[r2SCAN+U] RbCe₂Cl₆ (C2/c, no. 15): magnetic moment per atom = 0.33 μB per atom
[r²SCAN] ScCo₆Ga₅ (Cmmm, no. 65): magnetic moment per atom = 0.00 μB per atom
[r²SCAN] FeCo₂Ir₉ (P4/mmm, no. 123): magnetic moment per atom = 0.00 μB per atom
[r²SCAN] Ni₂Pt (Cmcm, no. 63): magnetic moment per atom = 0.66 μB per atom
[r2SCAN+U] Ba₂MnO₃ (C2/c, no. 15): magnetic moment per atom = 0.00 μB per atom
[r2SCAN+rVV10] Cs₂AmCl₄ (I4/mmm, no. 139): magnetic moment per atom = 1.00 μB per atom
[r2SCAN+rVV10] BaScP (P4/nmm): magnetic moment per atom = 0.03 μB per atom
[r2SCAN+rVV10] K3Cr2HfSe6 (C2/m): magnetic moment per atom = 0.58 μB per atom
[r²SCAN] Fe₂NiPt₄Cu (P4mm, no. 99): magnetic moment per atom = 1.09 μB per atom
[r²SCAN] L21 Ir₂MnGa: magnetic moment per atom = 0.00 μB per atom
[r²SCAN] TiCoNiSn (F4̄3m, no. 216): magnetic moment per atom = 0.00 μB per atom
[r²SCAN] BaAlGe (P2₁3, no. 198): magnetic moment per atom = 0.00 μB per atom
[r²SCAN] Ti4MnAl3 (P4/mmm): magnetic moment per atom = 0.06 μB per atom
[r²SCAN] NaLiRuCl6 (P-31c): magnetic moment per atom = 0.00 μB per atom
[r²SCAN] Y2MnNi3P4 (P-4m2): magnetic moment per atom = 0.00 μB per atom
[r²SCAN] TiFeRhGa (F4̄3m, no. 216): magnetic moment per atom = 0.00 μB per atom
[r²SCAN] Ni₅Si (C2/m, no. 12): magnetic moment per atom = 0.28 μB per atom
[r²SCAN] Fe₂Pt₃Al (Cmmm, no. 65): magnetic moment per atom = 1.19 μB per atom
[r2SCAN+rVV10] CeYTh₂Se₄ (P2/m, no. 10): magnetic moment per atom = 0.00 μB per atom
[r2SCAN+rVV10] RbIn2UBr8 (P2/m): magnetic moment per atom = 0.00 μB per atom
[r²SCAN] Nb2MnSi2 (P4/mbm): magnetic moment per atom = 0.00 μB per atom
[r2SCAN+U] chromium(III) sulfate (R3̄, no. 148): magnetic moment per atom = 0.00 μB per atom
[r2SCAN+U] Na₂CaPuF₈ (I4̄m2, no. 119): magnetic moment per atom = 0.33 μB per atom
[r2SCAN+U] Sr₃CuMnO₆ (C2/c, no. 15): magnetic moment per atom = 0.00 μB per atom
[r2SCAN+U+rVV10] CsPb₂NiCl₈ (P1̄, no. 2): magnetic moment per atom = 0.09 μB per atom
[r²SCAN] Ba12Pd5In (Immm): magnetic moment per atom = 0.08 μB per atom
[r²SCAN] BaSr10Ca2 (Fmmm): magnetic moment per atom = 0.00 μB per atom
[r2SCAN+U+rVV10] Cs₂VIBr₅ (I4mm, no. 107): magnetic moment per atom = 0.11 μB per atom
[r²SCAN] Co2PdGe2 (P4/mbm): magnetic moment per atom = 0.00 μB per atom
[r2SCAN+U] FeTiF₆ (P1̄, no. 2): magnetic moment per atom = 0.00 μB per atom
[r²SCAN] V4SiTe4S4 (F-43m): magnetic moment per atom = 0.00 μB per atom
[r²SCAN] Sr2CoCuN (P4/mmm): magnetic moment per atom = 0.00 μB per atom